First-principles data

When the gas-phase dissociative electron attachment e⁻ + BCl(OtBu) → B(OtBu) + Cl⁻ is calculated with CCSD(T)//ωB97X-D3(BJ) (remark: not checked against measurements), the thermochemical threshold at 0 K is -0.52 eV. We ran PBE0-D3(BJ)//ωB97X-D3(BJ) on the gas-phase reaction e + BOF2 → BOF + F⁺ + 2e (remark: not checked against measurements) and found that its thermochemical threshold at 0 K is 20.65 eV. When the gas-phase ion-pair formation e⁻ + HfCl(NMe2) → HfCl⁺ + NMe2⁻ + e⁻ is calculated with r2SCAN-D4//ωB97X-D3(BJ) (remark: not checked against measurements; the spin-orbit correction may lower a closed shell slightly too much), the thermochemical threshold at 0 K is 10.50 eV. We ran PBE0-D3(BJ)//ωB97X-D3(BJ) on the gas-phase ion-pair formation e⁻ + YCl2(SMe) → YCl(SMe)⁺ + Cl⁻ + e⁻ (remark: not checked against measurements) and found that its thermochemical threshold at 0 K is 7.86 eV. When the gas-phase dissociative ionization e⁻ + SOI2 → SI2 + O⁺ + 2 e⁻ is calculated with CCSD(T)//ωB97X-D3(BJ) (remark: not checked against measurements), the thermochemical threshold at 0 K is 17.28 eV. When the gas-phase dissociative ionization e⁻ + HfCpCl2 → HfCpCl⁺ + Cl + 2 e⁻ is calculated with PBE0-D3(BJ)//ωB97X-D3(BJ) (remark: not checked against measurements), the thermochemical threshold at 0 K is 11.67 eV. We ran r2SCAN-D4//ωB97X-D3(BJ) on the gas-phase dissociative ionization e⁻ + PMe2(SMe) → PMe(SMe) + CH3⁺ + 2 e⁻ (remark: not checked against measurements) and found that its thermochemical threshold at 0 K is 12.74 eV. We ran ωB97M-V//ωB97X-D3(BJ) on the gas-phase dissociative ionization e⁻ + InMe(dmp) → InMe + dmp⁺ (rearranged) + 2 e⁻ (dmp: 3-dimethylaminopropyl) (remark: not checked against measurements) and found that its thermochemical threshold at 0 K is 6.48 eV. We ran ωB97M-V//ωB97X-D3(BJ) on the gas-phase ion-pair formation e⁻ + CF3SF5 → SF5CF2⁺ + F⁻ + e⁻ (parent molecule: trifluoromethylsulfur pentafluoride) (remark: not checked against measurements) and found that its thermochemical threshold at 0 K is 10.90 eV. We ran PBE0-D3(BJ)//ωB97X-D3(BJ) on the gas-phase dissociative electron attachment e⁻ + ZrEtCl2 → ZrEtCl + Cl⁻ (remark: not checked against measurements; a ground state's spin is unsure) and found that its thermochemical threshold at 0 K is 1.79 eV. When the gas-phase dissociative ionization e⁻ + SiF(OEt) → Si(OEt)⁺ + F + 2 e⁻ is calculated with B2GP-PLYP-D3(BJ)//ωB97X-D3(BJ) (remark: not checked against measurements), the thermochemical threshold at 0 K is 12.48 eV. When the gas-phase dissociative ionization e⁻ + MoMeF2 → MoF2 + CH3⁺ + 2 e⁻ is calculated with ωB97M-V//ωB97X-D3(BJ) (remark: not checked against measurements), the thermochemical threshold at 0 K is 12.38 eV. When the gas-phase dissociative electron attachment e⁻ + Hf(OMe) → Hf + OCH3⁻ is calculated with PBE0-D3(BJ)//ωB97X-D3(BJ) (remark: not checked against measurements; an atom's spin-orbit lowering may be too small), the thermochemical threshold at 0 K is 3.70 eV. When dissociative ionization of gaseous Mo(OAc)2 by electron impact to give Mo(OAc), rearranged OAc⁺ and 2 outgoing electrons is calculated with B2GP-PLYP-D3(BJ)//ωB97X-D3(BJ) (remark: not checked against measurements), the thermochemical threshold at 0 K is 13.16 eV. When dissociative electron ionisation of an isolated SiCl(NH2)3 molecule into Si(NH2)3⁺, atomic chlorine and 2 outgoing electrons is calculated with B2GP-PLYP-D3(BJ)//ωB97X-D3(BJ) (remark: not checked against measurements), the thermochemical threshold at 0 K is 10.35 eV. When the gas-phase ion-pair formation e⁻ + TaCl5(NMe3) → TaCl4(NMe3)⁺ + Cl⁻ + e⁻ is calculated with ωB97M-V//ωB97X-D3(BJ) (remark: not checked against measurements), the thermochemical threshold at 0 K is 6.46 eV. When the gas-phase dissociative ionization e⁻ + Rh(EtCp) → Rh⁺ + EtCp + 2 e⁻ is calculated with B2GP-PLYP-D3(BJ)//ωB97X-D3(BJ) (remark: not checked against measurements; an atom's spin-orbit lowering may be too small), the thermochemical threshold at 0 K is 10.58 eV. When the gas-phase DEA channel TaF4(NCO) + e⁻ → TaF4 + NCO⁻ is calculated with B2GP-PLYP-D3(BJ)//ωB97X-D3(BJ) (remark: not checked against measurements), the thermochemical threshold at 0 K is 1.19 eV. When the gas-phase ion-pair formation e⁻ + AsEt2 → AsEt⁻ + C2H5⁺ + e⁻ is calculated with ωB97M-V//ωB97X-D3(BJ) (remark: not checked against measurements), the thermochemical threshold at 0 K is 9.63 eV. When the gas-phase dissociative electron attachment e⁻ + PhCN → Ph + CN⁻ (parent molecule: benzonitrile) is calculated with r2SCAN-D4//ωB97X-D3(BJ) (remark: not checked against measurements), the thermochemical threshold at 0 K is 1.81 eV. We ran PBE0-D3(BJ)//ωB97X-D3(BJ) on the gas-phase dissociative ionization e⁻ + AsOBr3 → AsBr3⁺ + O + 2 e⁻ (remark: not checked against measurements) and found that its thermochemical threshold at 0 K is 12.55 eV. We ran PBE0-D3(BJ)//ωB97X-D3(BJ) on the gas-phase dissociative ionization e⁻ + Ti(NEtMe)4 → Ti(NEtMe)3 + NEtMe⁺ (rearranged) + 2 e⁻ (remark: not checked against measurements) and found that its thermochemical threshold at 0 K is 8.53 eV. When the gas-phase dissociative ionization e⁻ + Ru(NMe2)3 → Ru(NMe2)2⁺ + NMe2 + 2 e⁻ is calculated with PBE0-D3(BJ)//ωB97X-D3(BJ) (remark: not checked against measurements), the thermochemical threshold at 0 K is 9.27 eV. We ran ωB97M-V//ωB97X-D3(BJ) on the gas-phase dissociative ionization e⁻ + Cu(acac)2 → Cu(acac)⁺ + acac + 2 e⁻ (acac: acetylacetonato) (remark: not checked against measurements) and found that its thermochemical threshold at 0 K is 10.76 eV.